Formula; System; Method; Remark; Log10 of the rate of crossing the barrier in s⁻¹ (from the gas at 1 Torr, per free site, 100 °C); Log10 of the rate of crossing the barrier in s⁻¹ (from the gas at 1 Torr, per free site, 200 °C); Log10 of the rate of crossing the barrier in s⁻¹ (from the gas at 1 Torr, per free site, 300 °C); Log10 of the rate of crossing the barrier in s⁻¹ (from the gas at 1 Torr, per free site, 400 °C); Log10 of the rate constant of crossing the barrier in s⁻¹ (from the adsorbed state, 100 °C); Log10 of the rate constant of crossing the barrier in s⁻¹ (from the adsorbed state, 200 °C)
α-cristobalite SiO2(101) with 2.4 OSiMe3 and 2.4 OH per nm²; reaction O-H* + WF6 → O-WF5* + HF (first ligand exchange), 1.63 nm² cell; transition-state theory on r2SCAN+rVV10; this method missed its lab check on barriers; -7.4; -5.8; -4.7; -3.9; -0.5; 2.0